{"formula": "BaV₂O₄(SeO₃)₂·H₂O", "sg": "P2₁/c", "xc": "r2SCAN", "mean Ba Bader volume [Å^3]": 24.9, "mean V Bader volume [Å^3]": 6.8, "mean H Bader volume [Å^3]": 2.3, "mean Se Bader volume [Å^3]": 14.6, "mean O Bader volume [Å^3]": 15.7}